formula	symmetry	case	functional	result
Ba$_5$V$_5$O$_{14}$	P$\bar{3}$m1, no. 164	carbon incorporated on the oxygen sublattice (2-fold site), 1 of 14 replaced	TM	density of states N(E) averaged over approximately E$_F$ ± 0.4 eV 0.250 states/eV per atom; spin polarization around the Fermi energy 71.05 %; M$_{tot}$ per cell 4.999 Bohr magnetons; largest atomic spin magnetic moment 1.844 Bohr magnetons
Y2PtCu4Ga3	P-4m2	neutral Ga-on-Y antisite, 30-atom cell, from the pure elements	PET-OMAD-S (machine-learned potential)	formation enthalpy 2.56 eV